- decomposition of surface-bound SiHI to surface-bound SiI and hydrogen adatom on Mo(321): r2SCAN+rVV10//rev-vdW-DF2 (remark: not checked against measurements) surface reaction energy ΔE, each adsorbate in its own cell -0.50 eV